Simulation summary

crystal & space group & case & theory & remark & magnetic moment per atom [μ_B/atom] \\
\hline
Fe4PtNi & - & (110)-oriented film, about 8 Å thick (on the ordered crystal's own axes), with Cu for the outermost Fe & HSEsol & - & 1.2 \\
RuCu3Ni5 & Imm2, no. 44 & - & r2SCAN meta-GGA & - & 0.6 \\
CsVMo2O8 & - & (10-10) film, about 15 Å thick, with Cr for the outermost Mo & HSE06 hybrid DFT & - & 0.2 \\
Fe9S8 & Fm-3m, no. 225 & - & HSE06 hybrid DFT & - & 1.5 \\
MnFeCoPd & P4mm & (110) surface, 7.7 Å film & HSE06 hybrid DFT & - & 2.3 \\
Co2PdNi(11-20) surface & P-6m2, no. 187 & 6.4 Å film & HISS & doubtful: the cells may be in different spin or electronic states, so their differences needn't come from the stated change & 1.4 \\
Ti2RuNi2Al5 & P4/mmm & (110) surface, 4.1 Å film & DFT (PBEsol) & - & 0.2 \\
CrMn2Si(110) surface & Fm-3m, no. 225 & 3.9 Å film & DFT (PBEsol) & doubtful & 0.5 \\
RuIr2Co(110) surface & P4/mmm, no. 123 & 7.5 Å film & DFT (PBEsol) & doubtful & 0.4 \\
MgMnAu2 & - & (110) film, about 9 Å thick, with Al for the outermost Mg & DFT (PBEsol) & - & 1.1 \\
IrRh2Co4(100) surface & C2/m, no. 12 & 12.7 Å film & HSE06 hybrid DFT & - & 1.5 \\
Na4Zn2FeCuF12 & Cm, no. 8 & - & r2SCAN meta-GGA & - & 0.2 \\
Ti3FeCo2 & P4/mmm, no. 123 & - & DFT (PBEsol) & - & 0.2 \\
MnRhNiGa(110) surface & F-43m, no. 216 & 6.2 Å film & DFT (PBEsol) & - & 1.1 \\
Ba2CoB2O6 & C2/m, no. 12 & - & DFT (PBEsol) & not the ground state & 0.3 \\
YFe4Sn6 & - & (001) film, about 9 Å thick (on the ordered crystal's own axes), with Si for the outermost Sn & DFT (PBEsol) & - & 0.5 \\
Sc3RhCo2 & P4/mmm & (101) surface, 11.8 Å film & HSE06 hybrid DFT & - & 0.2 \\
Co3Si & Cmcm, no. 63 & - & N12 & - & 0.7 \\
CoPt2Ni & R-3m & (11-20) surface, 5.3 Å film & r2SCAN meta-GGA & - & 0.9 \\
VPt3S3Se5 & Cm, no. 8 & two-dimensional crystal, 1 layer & GAM & - & 0.1 \\
Ti3RuZn2 & - & (101) film, about 9 Å thick ({310} on the underlying cubic axes), with Zr for the outermost Ti & r2SCAN meta-GGA & - & 0.2 \\
Y3Fe2B2N3 & I4/mmm, no. 139 & - & HSE06 hybrid DFT & - & 0.4 \\
FeRhS4(001) surface & P2_1/c, no. 14 & 11.0 Å film & r2SCAN+rVV10 & - & 0.2 \\
Mg2MnI6 & P-31m & sheet, 1 layer & LDA+U & - & 0.6 \\